Computed values

With HSE06, we obtain for neutral antisite zinc on the aluminum sublattice (Zn_Al) (5-fold site) in tetragonal Ca₂MgZn₄Al₃ in P-4m2, no. 115 (pure-element reservoirs, 30-atom supercell) (remark: doubtful: it includes the strain energy of another functional's geometry) a formation energy of 0.1 eV.

Calculations on neutral antisite tellurium on the indium sublattice (Te_In) in a sheet of AuInTe₂ (pure-element reservoirs, 32-atom supercell) with HSE06 yield a formation energy of 2.7 eV.

With BEEF-vdW, we obtain for a neutral missing vanadium atom (Va_V) (8-fold site) in hexagonal V₅P₃N in P6₃/mcm, no. 193 (cell size N_atoms = 36) a density of states within about 0.4 eV of the Fermi level of 0.809 states/eV per atom.

With HSE06+D3(BJ), we obtain for orthorhombic In₂S₃ in Pbam, no. 55 a theoretical smallest direct gap of 2.132 eV and a hole mass (harmonic mean over directions) of 0.788 m_e. Measurements on In2S3 (β, I41/amd) find a smallest direct gap of 2.03 eV (300 K, optical).

With r²SCAN, we obtain for a (101)-oriented tetragonal VMo₄Si₃ surface in I4/mcm, no. 140 (4.3 Å thick film) a surface energy of 2.4 J/m².

Calculations on a niobium dopant on a zirconium site (Nb_Zr) (site 2 of 2) in rhombohedral ZrMoN₂ in R-3, no. 148 (site fraction 1/12) with TM yield a density of states within about 0.4 eV of the Fermi level of 0.327 states/eV per atom.

Calculations on a film, in (001) orientation, of AuBi (approximately 12 Å thick, with Cu on the outermost Au sites) with HSE06 yield a theoretical band gap of 0.0 eV.

With optB86b-vdW, we obtain for the (101) surface of MgGa2Te4 in I-42m (21.4 Å film) an ionization energy of 5.5 eV.

With LDA, we obtain for monoclinic Cd₆Hg₄Zn₂SbSe₁₁ in Cm, no. 8 (remark: doubtful: the moment doesn't fit the electron count, so bands are partly filled on this k-mesh) a theoretical gap between filled and empty levels of 0.000 eV.

Calculations on a (11-20)-oriented hexagonal Tl₃OAt surface in P6₃/mmc, no. 194 (10.8 Å thick film) with r2SCAN+D4 yield a surface energy of 0.2 J/m².

With r²SCAN, we obtain for tetragonal Mg₄LaIr₂ in P4₂/mnm, no. 136 a theoretical band gap of 0.0 eV.

With r²SCAN, we obtain for a sheet of Zr3TiSe8 in R-3m (1 layer) an electron affinity of 5.4 eV.